{"formula": "hexagonal GeMnFe3O7", "sg": "P63", "xc": "PBE+U", "a-axis length [angstrom]": 8.043, "unit cell dimension c [angstrom]": 4.969}